PBE+D3(BJ) run on ordered HfSe1.5S0.5 (Cm, No. 8) finished: directionally averaged hole effective mass (harmonic mean) = 0.315 m₀
GGA-PBE run on Li1 Ni1 P1, slab model of the (100) surface, around 8 Å in thickness, indices relative to the ordered structure's axes, outermost Li exchanged for Ga finished: vacuum work function = 4.7 eV
GGA-PBEsol run on TiSb2 (I4/mcm), (101) surface, 4.3 Å film finished: DOS near E_F (about ±0.2 eV) = 0.940 states/eV per atom
optB86b-vdW run on ordered In0.5Ga0.5Te (P6_3mc, No. 186), two-dimensional structure, thickness 1 layer (remark: doubtful) finished: valence band maximum below the vacuum level = 5.4 eV
GGA-PBE run on Fe3 Pd1 (Cmmm, No. 65), (0 1 0) facet, thickness t = 4.2 Å finished: E_surf = 1.8 J/m2
GGA-PBEsol run on PdPt3Ge4 (Pm) finished: D_calc = 12.67 g/cm³, avg. NN distance r_NN = 2.487 Å, a-axis length = 5.728 Å, lattice constant b = 3.673 Å, c lattice constant = 6.120 Å, conventional unit cell angle β = 90.06 °
r²SCAN run on Mo1 N3 W2 (P-6m2, No. 187), Se_{N} defect (next to 6 W), +2% (0001) epitaxial strain, dopant fraction 1/12 finished: DOS near E_F (about ±0.4 eV) = 0.491 states/eV per atom
SCAN run on SnGe6C (P3m1), neutral Sn vacancy, 32-atom cell, from the pure elements (remark: doubtful: it includes the strain energy of another functional's geometry) finished: defect formation enthalpy ΔH_f = 3.4 eV
PBE+D3(BJ) run on monoclinic Cu2SnS3, (0 1 0) facet, thickness t = 17.1 Å (remark: doubtful: it includes the strain energy of another functional's geometry) finished: E_surf = 0.7 J/m2
DFT-LDA run on Cd1 Co1 Ir1 Si1 (P4mm, No. 99), (1 1 0) facet, thickness t = 4.0 Å finished: DOS near E_F (about ±0.2 eV) = 1.225 states/eV per atom, spin polarization near E_F = -45.17 %, maximum site-projected spin moment = 1.089 μB
PBEsol+D3 run on SnSi3O8 (Cmmm), neutral O vacancy (next to 3 Si), 24-atom cell, from the pure elements (remark: doubtful: it includes the strain energy of another functional's geometry) finished: defect formation enthalpy ΔH_f = 6.3 eV
PBE+D3(BJ) run on ordered Zn0.75Cd0.25As2 (C222, No. 21), neutral Va_{As} defect (next to 2 As, 1 Cd and 1 Zn), 24 atoms/cell finished: calculated largest energy gap near the Fermi level = 0.535 eV, calculated energy of the lowest unoccupied state relative to the highest occupied state = 0.000 eV